Calculated properties

intermetallic Mn3Fe [Cmcm] | r²SCAN | lowest volume plasmon energy E_p: 8.27 eV | width of the photon-energy range with hyperbolic dispersion: 0.00 eV